DFT results

millerite (NiS) / WC / near-Fermi-level density of states (DOS, window half-width ≈ 0.4 eV): 0.537 states/eV per atom
TaWS2Se2 [Pm, monoclinic] / r2SCAN+D3(BJ) / near-Fermi-level density of states (DOS, window half-width ≈ 0.4 eV): 0.382 states/eV per atom
In4N2SbAs [Pmm2, orthorhombic], 1 + 1 superlattice / WC / near-Fermi-level density of states (DOS, window half-width ≈ 0.4 eV): 0.276 states/eV per atom
RuPtNi2Si4 [Pm], 1 + 1 superlattice / r2SCAN (remark: doubtful: the average over energy may be far from the value at the Fermi level itself, and can even change the other way) / near-Fermi-level density of states (DOS, window half-width ≈ 0.4 eV): 0.308 states/eV per atom
SrPd2Ge2 [I4/mmm, tetragonal] / PBE / near-Fermi-level density of states (DOS, window half-width ≈ 0.4 eV): 0.550 states/eV per atom
Cu [Fm-3m] / PBE / near-Fermi-level density of states (DOS, window half-width ≈ 0.4 eV): 0.303 states/eV per atom / intraband plasma frequency ωp (isotropic average): 8.942 eV / direction-averaged ρλ: 6.761 10⁻¹⁶ Ω m² [lab value: plasma energy = 9.3 eV (bulk, Drude parameter)]
MoWSi2C4 [P3m1, trigonal], 1 + 1 superlattice / PW91 / near-Fermi-level density of states (DOS, window half-width ≈ 0.4 eV): 0.434 states/eV per atom
NiMn [P-6m2, hexagonal] / r2SCAN (remark: doubtful) / near-Fermi-level density of states (DOS, window half-width ≈ 0.4 eV): 1.369 states/eV per atom
Hf2CN [R-3m] / SCAN / near-Fermi-level density of states (DOS, window half-width ≈ 0.4 eV): 0.226 states/eV per atom
PdNiSTe [P3m1] / WC / near-Fermi-level density of states (DOS, window half-width ≈ 0.4 eV): 0.596 states/eV per atom
Ti4AlGaC2 [P-6m2, hexagonal], 1 + 1 superlattice / PBE / near-Fermi-level density of states (DOS, window half-width ≈ 0.4 eV): 0.383 states/eV per atom
NiPdGe2 [P2_1/m, monoclinic], 1 + 1 superlattice / vdW-DF-cx / near-Fermi-level density of states (DOS, window half-width ≈ 0.4 eV): 0.320 states/eV per atom
rutile VO2 [P42/mnm] / PBEsol / near-Fermi-level density of states (DOS, window half-width ≈ 0.4 eV): 0.537 states/eV per atom / near-EF spin polarization: 74.27 % / maximum site-projected spin moment: 1.002 Bohr magnetons
WSiGe [Pmmn, orthorhombic], 2 + 2 superlattice / PBE / near-Fermi-level density of states (DOS, window half-width ≈ 0.4 eV): 0.218 states/eV per atom / G_Hill: 157.0 GPa / E_Hill: 370.6 GPa / ν_VRH: 0.180 / speed of sound (longitudinal, polycrystalline): 6.098 km/s / polycrystalline shear wave velocity: 3.808 km/s
HfZrS2TeSe [P3m1, trigonal], 2 + 2 superlattice / LDA (VWN) / near-Fermi-level density of states (DOS, window half-width ≈ 0.4 eV): 0.189 states/eV per atom
Al4N2PAs [Pm, monoclinic] / r2SCAN / near-Fermi-level density of states (DOS, window half-width ≈ 0.4 eV): 0.060 states/eV per atom
BaAsP [P6/mmm, hexagonal], 1 + 1 superlattice / LDA / near-Fermi-level density of states (DOS, window half-width ≈ 0.4 eV): 0.453 states/eV per atom
Cu2Sb-type MnAlGe [P4/nmm, tetragonal] / BLYP / near-Fermi-level density of states (DOS, window half-width ≈ 0.4 eV): 0.571 states/eV per atom / near-EF spin polarization: -37.70 % / maximum site-projected spin moment: 1.770 Bohr magnetons [lab value: ordered moment = 1.7 μB (Cu2Sb type, for Mn, M(I) site)]
NbAl5 [P6_322, hexagonal] / WC (remark: doubtful) / near-Fermi-level density of states (DOS, window half-width ≈ 0.4 eV): 0.497 states/eV per atom
Co3Ni3N2 [P312, trigonal], 2 + 2 superlattice / PBEsol / near-Fermi-level density of states (DOS, window half-width ≈ 0.4 eV): 0.986 states/eV per atom / near-EF spin polarization: -27.27 % / maximum site-projected spin moment: 0.767 Bohr magnetons
Nb2NO [R-3m, rhombohedral] / WC / near-Fermi-level density of states (DOS, window half-width ≈ 0.4 eV): 0.555 states/eV per atom
SnGeSe4 [P-3m1], 2 + 2 superlattice / PBE+D3 / near-Fermi-level density of states (DOS, window half-width ≈ 0.4 eV): 0.249 states/eV per atom
TaVNb2C2N2 [Pm, monoclinic], 2 + 2 superlattice / LDA / near-Fermi-level density of states (DOS, window half-width ≈ 0.4 eV): 0.556 states/eV per atom
HfZrTi2Nb2N6 [P3m1, trigonal], 1 + 1 superlattice / LDA (VWN) / near-Fermi-level density of states (DOS, window half-width ≈ 0.4 eV): 0.396 states/eV per atom